Computed values

[HSE] an O vacancy near the interface of amorphous HfO2 on amorphous In3GaZn2O8, 2.0 Å into the amorphous HfO2 from interface 1, at a site bonded to 2 Hf + 1 Zn (remark: one site in one model; one charge is only metastable; the carrier is trapped on other atoms nearby; not converged with the cell's size; this method missed its lab check; includes rebonding): vertical level above valence band of amorphous In3GaZn2O8 (charge 0 to +1) = 1.29 eV, relaxation energy after the vertical transition (charge 0 to +1) = 1.02 eV, mass-weighted displacement ΔQ between the charge states (+1/0) = 5.1 amu^½ Å